Simulation summary

Task: estimate the ωB97M-V/SMD//B3LYP-D4 result for the aqueous cleavage of the Si-N bond of Si(NH2)3-NH2 (a cluster model of silicon nitride) by H3PO4 (2 further explicit waters, etchant at 1 mol/L, an alternative to the lowest path found, associative path) (remark: this method missed its lab check; ωB97M-V's Si-N barriers are far below those from measured etch rates).
Answer: ΔG‡ at 25 °C (maximum rise in G from the reactants or any prior minimum) 54.0 kJ/mol

Task: estimate the DFT (r2SCAN) result for the hydrogen interstitial next to scandium-site zirconium (H$_{i}$–Zr$_{Sc}$) in bixbyite Sc$_{2}$O$_{3}$ (charge-state-specific ground-state geometry) (remark: the pair may not be bound; one charge would lose its carrier to a band; not checked against measurements).
Answer: E(0/−2) - E$_{VBM}$ 4.64 eV, ∂(ε(0/-2) − E$_{VBM}$)/∂P 19 meV/GPa and pressure dependence of the (0/-2) level depth below E$_{C}$, d(E$_{C}$ − E$_{T}$)/dP -10 meV/GPa

Task: estimate the r2SCAN+rVV10 result for an isolated Pt adatom on Co(0001) under 1.5% biaxial tensile strain (remark: this method missed its lab check on metal adatoms).
Answer: adsorption energy relative to the free atom (negative = bound) -5.430 eV

Q: What does RPBE on r2SCAN geometries give for vacancy-mediated silver diffusion in TiSi$_{2}$ (No. 63) (Si-site substitution plus Si vacancy, a < c < b cell convention) (remark: not checked against measurements; activation energies built on it missed their lab check)?
A: The migration energy along [100] is 0.69 eV, the upper-bound migration barrier for diffusion in the (010) plane is 0.72 eV, the upper-bound activation energy for migration in three dimensions is 2.10 eV and the energy of the highest solute–vacancy exchange transition state above the lowest-energy solute–vacancy pair is 0.65 eV.

Q: What does DFT (r2SCAN) give for niobium-site beryllium (BeNb) in B-Nb$_{2}$O$_{5}$ (remark: this charge state isn't settled)?
A: The closest beryllium–oxygen distance, charge state +3 is 1.58 Å, the Be off-site displacement, q = +3 is 1.63 Å, the closest beryllium–oxygen distance, charge state +2 is 1.53 Å, the Be off-site displacement, q = +2 is 1.29 Å, the closest beryllium–oxygen distance, charge state +1 is 1.56 Å and the Be off-site displacement, q = +1 is 0.97 Å.

Task: estimate the RPBE//rev-vdW-DF2 result for F loss from TaF$_{5}$* to give TaF$_{4}$* and F* on the Al-terminated (110) facet of Al$_{3}$Ta already carrying 2.9 I adatoms per nm² (slab area 1.4 × 10⁻¹⁴ cm² per cell).
Answer: activation energy of the reverse reaction from the separately adsorbed products 0.30 eV, transition-state energy referenced to the vapour-phase reactant -0.61 eV and E$_{TS}$(covered) − E$_{TS}$(clean), both relative to the gas phase 0.19 eV

Q: What does r2SCAN+rVV10 give for the etch step *GaBr + HBr(g) → *GaBr-Br + H (on 1 As), where Br is shared with Ga (HBr splitting its H-Br bond; once the site has reacted with 1 HBr) on bare GaAs(110) slab (simulation box with 1.35 nm² in-plane area)?
A: The length of the newly formed Ga–Br bond in the product is 2.50 Å.

Task: estimate the DFT (r2SCAN) result for a Ga atom (bonded to 5 O at 1.85 to 2.00 Å) in amorphous ternary oxide containing indium and gallium in a mole ratio of 1 to 5 (quenched sample no. 8, free of defects) (remark: such values missed their lab check; a learned potential made the glass).
Answer: gallium-71 quadrupolar coupling C_Q 12.4 MHz and EFG asymmetry parameter η 0.87

Task: estimate the RPBE//rev-vdW-DF2 result for SiH4 adsorbed on Si-terminated PtSi(011) (axes b < a < c) precovered with 3.8 CH2CHCH2 per nm² (slab area 1.58 × 10⁻¹⁴ cm² per cell) (remark: the same calculation in rev-vdW-DF2 missed its lab check on clean surfaces).
Answer: surface binding energy of the adsorbate, E$_{b}$ (negative if bound) 0.21 eV and adsorption energy relative to that on the clean surface (positive = destabilized) 0.08 eV

Task: estimate the rev-vdW-DF2 result for an ordered monolayer of the carboxylic acid C8H8O2 (R-COOH → RCOO* + ½ H2, R = benzyl) on bare Rh(111) surface (3.22 molecules/nm², 1 per cell) (remark: this kind of calculation missed its lab check; such changes were mostly too negative).
Answer: work function shift ΔΦ on coating -1.20 eV

Q: What does optB86b-vdW on r2SCAN geometries give for titanium-site bismuth (BiTi) in Ti$_{2}$AlC (No. 194) (remark: not checked against measurements)?
A: The heat of solution of bismuth (references: bulk Bi and bulk Ti) is 4.72 eV.

Task: estimate the PBEsol ΔSCF on r2SCAN geometries result for hafnium-site zirconium next to hafnium-site tin (ZrHf–SnHf) in m-HfO$_{2}$ (charge -2, atom: Zr with 7 O at 1.98 to 2.28 Å, part of the defect) (remark: such values missed their lab check, which had only other elements).
Answer: Zr 3d BE shift referenced to the zirconium-on-hafnium defect with charge 0 -0.88 eV

Q: What does DD-RSH-CAM + a hydrogenic model with r2SCAN's band mass give for Mg on Sb's site in BiSbTe3 (P2/m) (an ordered alloy) (remark: an unsure finite-size correction; spin-orbit coupling matters here, and is left out; this method missed its lab check)?
A: The E(0/−1) - E$_{VBM}$ is 0.00 eV and the E$_{CBM}$ - E(0/−1) is 0.47 eV.

Q: What does LAK ΔSCF on r2SCAN geometries give for an O atom (neighbours Ga at 1.87 Å (which has 4 O), Ga at 1.92 Å (3 O), Zn at 2.02 Å (4 O), In at 2.31 Å (6 O); 3.04 Å from the defect) at interstitial H (charge -1; as H on metal; nearest metals Ga at 1.5 Å, Zn at 2.3 Å, Ga at 3.1 Å, Ga at 3.2 Å and Ga at 3.2 Å) in amorphous 1:2:1 indium-gallium-zinc oxide (remark: not checked against measurements; a learned potential made the glass; usually not the lowest form at this charge; without the cell's charged background, about 0.2 eV higher per unit of positive charge)?
A: The oxygen 1s core-level binding energy minus its mean value in the film without defects is 0.76 eV.

Q: What does optB88-vdW//rev-vdW-DF2 give for the reaction CH3CCHC* → CH2CCHC* + H* on Al/Ru-terminated RuAl(110) (remark: the same calculation in rev-vdW-DF2 missed its lab check)?
A: The activation barrier relative to the adsorbed reactant is 0.43 eV.

Task: estimate the r2SCAN+rVV10 result for a gain peak (mostly the O-H stretch of weakly hydrogen-bonded OH bonded to Si; the highest in wavenumber of 3 such) in the infrared difference spectrum (after less before, reacting groups only, field normal to the surface, 20 cm-1 line width) of the step Hf-O-H* + ZrCl4 → Hf-O-ZrCl3* + HCl (earlier: HfCl4 binds at O-H and loses Cl as HCl, then H2O replaces the grafted group's Cl with OH, releasing HCl (three times)) on hydroxylated (101) face of α-cristobalite SiO$_{2}$ with 4.9 OH nm⁻² present as single silanols (computational cell 1.6 nm² in area) (remark: not checked against measurements; the product may have lower forms).
Answer: IR intensity gain per cell, expressed as a single line of equal peak height 11 km/mol

Task: estimate the PBEsol ΔSCF on HSE06 geometries result for an O atom (bonded to 2 Si at 1.60 Å with an angle of 158°; 4.2 Å from the defect's centre; 3.0 Å into the amorphous SiO2 from the SiO2/HfO2 interface nearest the channel's upper face) at a Si dangling bond (backed by two Si and one Ge) with added F (charge 0; 0.2 Å into the amorphous SiO2 from the Si0.5Ge0.5/SiO2 interface at the channel's upper face) in a stack of HfO$_{2}$/SiO$_{2}$ on (001) Si$_{0.5}$Ge$_{0.5}$ coherently strained to silicon (remark: atoms' shifts narrowly missed their lab check; one small model of the interface; the alloy is an ordered stand-in).
Answer: E$_{B}$(O 1s) − mean E$_{B}$(O 1s, interior of defect-free a-SiO$_{2}$ on the upper channel face) -0.10 eV, ground-state part of the O 1s core-level binding-energy shift vs. the average line in defect-free a-SiO$_{2}$ on the channel's upper face -0.24 eV and final-state (screening) part of the O 1s shift relative to the mean line inside the amorphous SiO$_{2}$ on the channel's upper face without the defect 0.14 eV

Task: estimate the binary-encounter-Bethe (BEB) theory on G0W0 levels//ωB97X-D3(BJ) result for gaseous NiO(OH) (name: hydroxooxonickel) (remark: not checked against measurements).
Answer: σ$_{ion}$ (total, electron impact, 100 eV) 7.10 Å², σ$_{ion}$ (total, electron impact, 200 eV) 6.56 Å², σ$_{ion}$ (total, electron impact, 500 eV) 4.47 Å² and σ$_{ion}$ (total, electron impact, 1000 eV) 2.91 Å²

Q: What does DFT (r2SCAN) give for an O atom (bonded to 1 In, 1 Ga and 1 Zn at 1.84 to 2.26 Å) in amorphous 1:4:1 indium-gallium-zinc oxide (quenched sample no. 5, free of defects) (remark: such values missed their lab check; a learned potential made the glass)?
A: The electric quadrupole coupling constant C_Q of the O-17 nucleus is 5.15 MHz and the EFG asymmetry parameter η is 0.39.

Task: estimate the RPBE//r2SCAN+rVV10 result for restructured pre-fluorinated wurtzite ZnO(10$\bar{1}$0) carrying F, following adsorption of 4.5 HF nm⁻² (periodic surface cell, 1.34 nm² in area) (remark: a rebuilt layer, which a real surface needn't reach).
Answer: ΔV$_{vac}$ relative to the unmodified surface, referenced to the bulk-like potential in the slab interior -0.39 eV

Q: What does HSE06 on r2SCAN geometries give for an O atom (bonded to 3 Ga; 3.00 Å from the defect) at an O vacancy holding one H (charge +1; as H on metal; the missing O was bonded to 3 Ga; nearest metals Ga at 1.7 Å, Ga at 1.8 Å, Ga at 2.6 Å, Ga at 3.3 Å and Ga at 3.4 Å) in amorphous Ga-Zn oxide (Ga:Zn = 5:1) (remark: such values missed their lab check; a learned potential made the glass; includes a lasting rearrangement of the glass)?
A: The electric quadrupole coupling constant C_Q of the O-17 nucleus is -2.58 MHz.

Task: estimate the ωB97X-D3(BJ) result for the TS of the ligand exchange InH$_{2}$F(g) + SiH$_{4}$(g) → InH$_{3}$(g) + SiH$_{3}$F(g) (singlet-state reaction).
Answer: breaking In–F bond length 2.19 Å, MBO of the breaking In–F bond 0.29, breaking Si–H bond length 1.70 Å, MBO of the breaking Si–H bond 0.53, interatomic distance R(In-H) of the incipient bond 1.87 Å and Mayer bond order between the bond-forming In and H atoms 0.43

Q: What does DFT (r2SCAN) give for Cr at the Ru/TiN coincidence phase boundary, (0001) plane of Ru against the Ti-terminated (111) plane of TiN (solute at the most open of the Ru sites, 1.01 nm² of interface per solute, matching 16:13 surface unit cells, rotated 13.9°, TiN at 0.3% and 0.3% strain) (remark: not checked against measurements; an idealized interface, with no sites tried inside the TiN)?
A: The E$_{seg}$ relative to a substitutional site in bulk Ru (negative if bound) is 0.17 eV.

Q: What does DFT (r2SCAN) give for a beryllium substitutional (BeRu) in Ru (No. 194)?
A: The Be Bader charge is 1.43 e, the Be site moment, m(Be) is 0 μB, the defect relaxation volume is -3.0 Å3 and the shortest beryllium-ruthenium distance is 2.62 Å.